Within r²SCAN+rVV10, the rubidium silver plutonium sulfide RbAgPuS3 in P21/m is found to have a saturation magnetization of 0.29 T. Within r2SCAN, Ba2CaNpO6 in P21/c is found to have a saturation magnetization of 0.072 T. Ni15RhZn4 intermetallic in P4/mmm was studied in r2SCAN, where its saturation magnetization equals 0.45 T and its electron spin polarisation at εF equals -61 %. the strontium plutonium oxide Sr5Pu3O12 in P-62m was studied in r2SCAN, where its saturation magnetization equals 0.37 T and its electron spin polarisation at εF equals 100 %. Within r2SCAN, the lanthanum vanadium silver nitride La2VAgN in P4/mmm is found to have a saturation magnetization of 0.25 T and an electron spin polarisation at εF of -1 %. the barium manganese silver arsenide BaMnAgAs2 in I-4m2 was studied in r2SCAN, where its saturation magnetization equals 0.39 T and its electron spin polarisation at εF equals 99 %. Within r²SCAN+rVV10, C18H28CoN14O2S2 in P-1 is found to have a saturation magnetization of 0.056 T. the europium tantalum oxide EuTa6O16 in Amm2 was studied in r2SCAN, where its saturation magnetization equals 0.27 T and its electron spin polarisation at εF equals 67 %. Within r2SCAN, RhPt2Au in R-3m is found to have a saturation magnetization of 0.38 T and an electron spin polarisation at εF of -16 %. MnPd4Cu4 intermetallic in I4/mmm was studied in r2SCAN, where its saturation magnetization equals 0.45 T and its electron spin polarisation at εF equals -11 %. the sodium thallium manganese chloride NaTl3Mn2Cl9 in P-3m1 was studied in r²SCAN+U+rVV10, where its saturation magnetization equals 0.28 T and its electron spin polarisation at εF equals 100 %. Within r2SCAN, LaYAgSn intermetallic in F-43m is found to have a saturation magnetization of 0.10 T and an electron spin polarisation at εF of 16 %. Ti2CrIr intermetallic in P4/mmm was studied in r2SCAN, where its saturation magnetization equals 0.17 T and its electron spin polarisation at εF equals -66 %. the titanium gallium antimonide Ti5Ga2Sb in I4/mcm was studied in r2SCAN, where its saturation magnetization equals 0.16 T and its electron spin polarisation at εF equals -9 %. Within r2SCAN, the scandium hafnium zirconium silicide ScHfZr4Si4 in P4/m is found to have a saturation magnetization of 0.074 T and an electron spin polarisation at εF of 12 %. Within r2SCAN, CrFe2Ni intermetallic in Cmm2 is found to have a saturation magnetization of 1.37 T and an electron spin polarisation at εF of -16 %. Within r2SCAN, Y12Co6Sn intermetallic in Im-3 is found to have a saturation magnetization of 0.014 T and an electron spin polarisation at εF of 3 %. Within r2SCAN, HfVFe intermetallic in Imma is found to have a saturation magnetization of 0.12 T and an electron spin polarisation at εF of 17 %. Fe3Ni in Fm-3m was studied in r2SCAN, where its saturation magnetization equals 2.36 T and its electron spin polarisation at εF equals -60 %. the barium cerium manganese nitride BaCeMnN4 in P21/m was studied in r2SCAN, where its saturation magnetization equals 0.10 T and its electron spin polarisation at εF equals 100 %. Within r2SCAN, V6GaSb in Pm-3 is found to have a saturation magnetization of 0.12 T and an electron spin polarisation at εF of -33 %. Within r2SCAN, the strontium cobalt phosphide SrCo2P4 in I4/mmm is found to have a saturation magnetization of 0.073 T and an electron spin polarisation at εF of 4 %. Ba3CaPt2O9 in C2/c was studied in r2SCAN, where its saturation magnetization equals 0.10 T and its electron spin polarisation at εF equals -96 %. VAgP2O7 in P21/c was studied in r²SCAN+U, where its saturation magnetization equals 0.18 T. Within r²SCAN+U, the tin tantalum vanadium oxide SnTaV2O8 in Cmmm is found to have a saturation magnetization of 0.26 T and an electron spin polarisation at εF of 100 %. Within r²SCAN+U, MgCr2O10P2 in P-1 is found to have a saturation magnetization of 0.29 T. Within r²SCAN+rVV10, the chromium hafnium selenide CrHfSe4 in P2/m is found to have a saturation magnetization of 0.20 T and an electron spin polarisation at εF of 49 %. Fe5Pd7 intermetallic in C2/m was studied in r2SCAN, where its saturation magnetization equals 1.23 T and its electron spin polarisation at εF equals -61 %. the barium indium nitride Ba10In2N3 in C2/m was studied in r²SCAN+rVV10, where its saturation magnetization equals 0.024 T and its electron spin polarisation at εF equals 72 %. Hf4CoRu3 in Pmmm was studied in r2SCAN, where its saturation magnetization equals 0.11 T and its electron spin polarisation at εF equals 50 %. NiPd3 in Pnnm was studied in r2SCAN, where its saturation magnetization equals 0.42 T and its electron spin polarisation at εF equals -67 %. Within r2SCAN, Co3Ni5 intermetallic in Pmm2 is found to have a saturation magnetization of 1.25 T and an electron spin polarisation at εF of -76 %.